{"formula": "NbZrO4F(100) surface", "sg": "P222_1", "xc": "band alignment (HSE06, as a correction to r2SCAN+rVV10)", "limiting barrier from InP by HSE06 [eV]": -0.35, "barrier for holes from InP by HSE06 at the most stable face [eV]": 3.62, "barrier for electrons from InP by HSE06 at the most stable face [eV]": -0.35}
{"formula": "BeZnSi2N4(110) surface", "sg": "I-4", "xc": "band alignment (HSE06, as a correction to r2SCAN+rVV10)", "remark": "from the mean of two faces 0.9 eV apart", "limiting barrier from InP by HSE06 [eV]": 1.63, "barrier for holes from InP by HSE06 at the most stable face [eV]": 1.63, "barrier for electrons from InP by HSE06 at the most stable face [eV]": 1.72}
{"formula": "Ag3AsS4", "sg": "Pmn21", "case": "(010) surface", "xc": "band alignment (HSE06, as a correction to r2SCAN+rVV10)", "limiting barrier from InP by HSE06 [eV]": -0.41, "barrier for holes from InP by HSE06 at the most stable face [eV]": 0.69, "barrier for electrons from InP by HSE06 at the most stable face [eV]": -0.41}
{"formula": "SnCdLi2S4(010) surface", "sg": "Pmn2_1", "xc": "band alignment (HSE06, as a correction to r2SCAN+rVV10)", "limiting barrier from InP by HSE06 [eV]": 0.53, "barrier for holes from InP by HSE06 at the most stable face [eV]": 1.15, "barrier for electrons from InP by HSE06 at the most stable face [eV]": 0.53}
{"formula": "Cd4OS3", "sg": "Pmn21", "case": "(010) surface", "xc": "band alignment (HSE06, as a correction to r2SCAN+rVV10)", "limiting barrier from InP by HSE06 [eV]": -0.91, "barrier for holes from InP by HSE06 at the most stable face [eV]": 1.28, "barrier for electrons from InP by HSE06 at the most stable face [eV]": -0.91}